Computed values

α-cristobalite SiO2(101) with 4.9 single silanols per nm², band of the O-H stretch of OH bonded to Si (one mode per cell) at the reacting site after the step Al-O-H* + HfCl4 → Al-O-HfCl3* + HCl (earlier: AlMe3 monomer binds at O-H and loses Me as CH4, then H2O replaces the grafted group's Me with OH, releasing CH4 (twice)), 1.6 nm² cell by rev-vdW-DF2 (remark: the product may have lower forms) → bond length averaged over the stretching bonds 0.973 Å